DFT results

Compound & Case & Method & Remark & Result \\
\hline
the seventh transition state in the aqueous cleavage of the Si-N bond of Si(NHSiH3)2F-NHSiH3 (a cluster model of silicon nitride) by water (helped by H3PO4) & 3 further explicit waters, etchant at 1 mol/L, associative path; at this point: Si-N breaks & B3LYP-D4/C-PCM & - & r(Si–N_leaving) 2.698 Å; absolute value of the imaginary frequency 69 cm^-1 \\
the second intermediate in the aqueous cleavage of the Si-N bond of Si(NH2)(OH)2-NH2 (a cluster model of silicon nitride) by water (helped by NH3) & 3 further explicit waters, etchant at 1 mol/L, associative path; at this point: adduct & B3LYP-D4/C-PCM & - & r(Si–N_leaving) 2.025 Å \\
the product complex of the gas-phase silylation Hf(N(CH3)2)4 + Si2H6 → Hf(N(CH3)2)3(SiH3) + SiH3N(CH3)2 & singlet & ωB97X-D3(BJ) & - & Si-N bond distance (bond that forms during the reaction) 1.77 Å; silicon-nitrogen bond order from Mayer analysis for the bond that the reaction forms 0.89 \\
third intermediate in the aqueous cleavage of the Si-N bond of SiF3-N(SiH3)2 (a cluster model of silicon nitride) by F⁻ & 6 further explicit waters, etchant at 1 mol/L, associative path; at this point: adduct & B3LYP-D4/C-PCM & - & r(Si–N_leaving) 2.046 Å; Si-O bond length (entering group) 1.736 Å; angle subtended at the central atom by the added group and the leaving group 90 degrees \\
second transition state in the aqueous cleavage of the Si-N bond of Si(OH)$_3$-NHSiH$_3$ (a cluster model of silicon nitride) by acid hydrolysis with H$_3$O⁺ & 6 further explicit waters, etchant at 1 mol/L, associative path; at this point: Si-N breaks and H transfer & B3LYP-D4/C-PCM & - & r(Si–N_leaving) 2.522 Å; absolute value of the imaginary frequency 86 cm^-1 \\
TS2 for Si–N bond cleavage in Si(NH$_2$)(OH)$_2$–N(SiH$_3$)$_2$ (silicon nitride cluster model) by H$_2$PO$_4$⁻ in water & 3 further explicit waters, etchant at 1 mol/L, associative path; at this point: H transfer & B3LYP-D4/C-PCM & - & r(Si–N_leaving) 1.915 Å; absolute value of the imaginary frequency 1022 cm^-1 \\
gas-phase TS of MoO$_2$Br$_2$ + Si(NH$_2$)(OSiH$_3$)$_3$ → MoO(OSi(OSiH$_3$)$_3$)(NH$_2$)Br$_2$ & singlet path; second reactant: a molecular model of an amino group on oxide; surface modeled: silicon oxynitride & ωB97X-D3(BJ) & another of the model's groups binds in the highest saddle, which may lie too low & Si-N distance (breaking bond) 1.88 Å; MBO(Si–N) for the breaking bond 0.91; Mo-N distance (forming bond) 2.17 Å; forming-bond Mo-N Mayer BO 0.69; Si-O distance (forming bond) 1.87 Å; forming-bond Si-O Mayer BO 0.67 \\
third first-order saddle point for F⁻-induced rupture of the Si-N bond in a SiF$_3$-N(CH$_3$)$_2$ cluster representing SiCN, in aqueous solution & 3 further explicit waters, etchant at 1 mol/L, associative path; at this point: 3 H transfers & B3LYP-D4/C-PCM & - & r(Si–N_leaving) 1.875 Å; absolute value of the imaginary frequency 899 cm^-1 \\